First-principles data

We ran PET-OMAD-S (machine-learned potential) on B2PBi (space group R3m) and found that its modulus of rigidity (Hill average) is 65.69 GPa, its E_VRH is 165.8 GPa, its single-crystal elastic constant C11 is 211.6 GPa, its single-crystal elastic constant C12 is 66.05 GPa, its single-crystal elastic constant C13 is 67.42 GPa and its single-crystal elastic constant C33 is 220.4 GPa.
When tetragonal AuNaRb2O (space group P4/mmm) is calculated with DFT-PBEsol, the modulus of rigidity (Hill average) is 12.69 GPa, the E_VRH is 31.84 GPa, the single-crystal elastic constant C11 is 43.99 GPa, the single-crystal elastic constant C12 is 6.34 GPa and the single-crystal elastic constant C13 is 10.43 GPa.